DFT results

Formula  Case  Method  r(Ge–Ge_leaving) [Å]  Imaginary-mode frequency νi (magnitude) [cm⁻¹]  Ge-F distance (forming bond) [Å]  Attack angle relative to the bond to the leaving group [deg]
first transition state in the aqueous cleavage of the Ge-Ge bond of Ge(OH)3-GeH3 (a cluster model of germanium) by F⁻  3 further explicit waters, etchant at 1 mol/L, associative path; at this point: Ge-F forms  B3LYP-D4/C-PCM  2.427  58  2.451  78